When rhombohedral Sc$_4$SrBa$_2$O$_9$ in R$\bar{3}$m is calculated with B3PW91 (remark: doubtful: it includes the strain energy of another functional's geometry), the alloy formation enthalpy from the R$\bar{3}$m parent compounds Ba$_3$Sc$_4$O$_9$ and Sr$_3$Sc$_4$O$_9$ is 12.60 meV atom⁻¹.

We ran TM on BaSr2Sc4O9 in R-3m (remark: doubtful: the cell and its end members may not have kept one structure) and found that its alloy formation enthalpy from the R$\bar{3}$m parent compounds Ba$_3$Sc$_4$O$_9$ and Sr$_3$Sc$_4$O$_9$ is -6.891 meV atom⁻¹.